compound & case & functional & remark & transition level above valence band of bixbyite In2O3 (+4/+3) [eV] \\
\hline
C-for-O substitution with H introduced near the bixbyite In₂O₃(001)/amorphous Al₂O₃ heterointerface & 0.4 Å into the a-Al₂O₃ from interface 1 & HISS & one site in one model; a metastable level in HSE06; the defect moves or rebonds away from this site; includes a wider rearrangement of the stack; the same calculation in HSE06 missed its lab check & 2.50 \\